{"formula": "rhombohedral Al5CuTi", "sg": "R3m", "case": "neutral Cu antisite on the Al site (CuAl) (site 1 of 5), periodic cell with 28 atoms", "xc": "MS0", "mean density of states in a window of roughly ±0.4 eV centred on EF [states/eV per atom]": 0.518}
{"formula": "cubic BiAuCa", "case": "(110) facet, 19.4 Å thick film", "xc": "r²SCAN+SOC", "mean density of states in a window of roughly ±0.2 eV centred on EF [states/eV per atom]": 0.179}
{"formula": "Cd3Hg3S2Se4", "sg": "P1", "xc": "BLYP", "remark": "doubtful: it includes the strain energy of another functional's geometry", "ΔH_mix relative to Cd3SSe2 (Cc) and Hg3SSe2 (Cc) [meV atom⁻¹]": 2.184}
{"formula": "2H-TaS2", "sg": "P63/mmc", "case": "Hf substituting for Ta, 1 in 8", "xc": "r²SCAN+D3(BJ)", "cell parameter a [Å]": 3.346, "c lattice constant [Å]": 12.12, "mean dopant-site bond length (CN = 6) [Å]": 2.520, "atomic volume change ΔΩ/Ω0 [%]": 1.726}
{"formula": "monoclinic GaInSSe", "sg": "C2/m", "case": "neutral interstitial O atom (O(i)), periodic cell with 24 atoms", "xc": "r²SCAN+D3(BJ)", "maximum atomic displacement in the host lattice [Å]": 0.333}
{"formula": "A15 Nb3Te", "case": "As atom occupying a Nb lattice site (AsNb), 4.17% As doping", "xc": "HISS", "mean density of states in a window of roughly ±0.4 eV centred on EF [states/eV per atom]": 0.387}
{"formula": "rhombohedral RhHgF6", "sg": "R-3", "case": "neutral native Rh interstitial (Rh(i)), periodic cell with 32 atoms", "xc": "r²SCAN+rVV10", "total spin magnetic moment of the cell [μ_B]": 1, "highest spin moment of any atom [μ_B]": 0.208}
{"formula": "monoclinic ordered Sr4Te1.5Se1.5", "sg": "C2/m", "xc": "DFT-HSE06", "remark": "doubtful: it includes the strain energy of another functional's geometry", "formation enthalpy [eV per atom]": -1.7}
{"formula": "orthorhombic HfGeSiN4", "sg": "I212121", "case": "neutral vacant Ge site (VGe), 28-atom simulation cell, with respect to the elemental phases", "xc": "DFT-r2SCAN", "remark": "doubtful: the cell, or its vacuum, may be too small for this result", "formation energy E_f [eV]": 5.9}
{"formula": "rhombohedral SnRaF6", "sg": "R-3", "case": "neutral vacant F site (VF), periodic cell with 24 atoms", "xc": "DFT-r2SCAN", "remark": "doubtful: two programs disagree under PBEsol", "highest spin moment of any atom [μ_B]": 0.154}
{"formula": "AgAlSe2O8", "sg": "C2/m", "case": "Ta substituting for Se, 1 in 8", "xc": "DFT-PBEsol", "theoretical maximum bandgap in the neighbourhood of the Fermi energy [eV]": 1.488, "theoretical E_LUMO − E_HOMO [eV]": 0.000}
{"formula": "hexagonal AlTi4GeN2", "sg": "P-6m2", "case": "(11-20) facet, 4.5 Å thick film", "xc": "DFT-PBEsol", "γ_surf [J/m2]": 2.3}